Calculations on LiBa4Nb3O12 (Im-3m) with SevenNet-0 (machine-learned potential) yield a longitudinal wave speed cL in a polycrystal of 6.081 km/s, a shear sound speed (polycrystalline) of 3.493 km/s and an elastic-constant Debye temperature TD of 473.4 K.

With BLYP, we obtain for CaMg (Pm-3m, #221) a longitudinal wave speed cL in a polycrystal of 4.918 km/s, a shear sound speed (polycrystalline) of 2.865 km/s and an elastic-constant Debye temperature TD of 299.2 K.

With SevenNet-0 (machine-learned potential), we obtain for Rh2CuGe (Fm-3m) a longitudinal wave speed cL in a polycrystal of 4.684 km/s, a shear sound speed (polycrystalline) of 1.470 km/s and an elastic-constant Debye temperature TD of 209.1 K.

With DFT (PBEsol), we obtain for SnIr (R-3m, #166) a longitudinal wave speed cL in a polycrystal of 4.120 km/s, a shear sound speed (polycrystalline) of 1.880 km/s and an elastic-constant Debye temperature TD of 242.8 K.

With DFT (PBEsol), we obtain for Ir₂FeNb (P4/mmm, #123) a longitudinal wave speed cL in a polycrystal of 5.707 km/s, a shear sound speed (polycrystalline) of 3.296 km/s and an elastic-constant Debye temperature TD of 453.9 K.

With r2SCAN meta-GGA, we obtain for Ba₃GeO (Pm-3m, #221) (using the Ba₃SnO cell parameters) a longitudinal wave speed cL in a polycrystal of 3.591 km/s, a shear sound speed (polycrystalline) of 2.179 km/s and an elastic-constant Debye temperature TD of 224.3 K.

Calculations on HfAg₃NaTe₄ (P-43m, #215) with MACE-MPA-0 (machine-learned potential) yield a longitudinal wave speed cL in a polycrystal of 2.385 km/s, a shear sound speed (polycrystalline) of 0.900 km/s and an elastic-constant Debye temperature TD of 94.07 K.

With SevenNet-l3i5 (machine-learned potential), we obtain for Zr3As4 (I-43d) a longitudinal wave speed cL in a polycrystal of 5.252 km/s, a shear sound speed (polycrystalline) of 2.426 km/s and an elastic-constant Debye temperature TD of 302.5 K.